Computed values

MoP2Ti2 [P4/mbm, tetragonal] was studied in r²SCAN, where its Mo quadrupolar coupling constant CQ (absolute value) equals 0.745 MHz, its frequency of the uppermost Mo NQR line equals 0.224 MHz, its Vzz at the P nucleus equals 4.62 ×10²¹ V/m² and its asymmetry parameter of the electric field gradient at P equals 0.12.